* Pb2ZrSnO6 in I4mm, #107: SevenNet-l3i5 (machine-learned potential) ΔE_f -1.91 eV per atom
* ZrPt2Se6 in P-3m1: PBE+D3(BJ) cell parameter a 3.742 Å, c 15.89 Å, density ρ 8.229 g/cm3, mean nearest-neighbour distance 2.575 Å, shortest bond length from Se to its first coordination sphere 2.513 Å, largest Se–ligand distance in the first coordination shell 2.694 Å
* GaAlAs2 in Cm, #8, +0.8% biaxial strain in the (100) plane: revPBE computed band gap 0.98 eV
* YScFe4 in F-43m, #216: PBEsol cell parameter a 6.987 Å, density ρ 6.955 g/cm3, mean nearest-neighbour distance 2.606 Å, shortest bond length from Fe to its first coordination sphere 2.461 Å, largest Fe–ligand distance in the first coordination shell 2.480 Å